Simulation summary

optB88-vdW predicts that a (11-20) slab of AuCu<sub>2</sub>Sn<sub>3</sub> (#148) (7.3 Å slab) has an E<sub>vac</sub> − E<sub>F</sub> of 4.3 eV.